DFT results

MACE-MPA-0 (machine-learned potential) predicts that a Pb-for-Sn substitution (site 2 of 3) in VSn₃S₆Se₂ (P2/m) (1 of 6 replaced) (remark: doubtful: it includes the strain energy of another functional's geometry) has a substitution energy of 0.7 eV.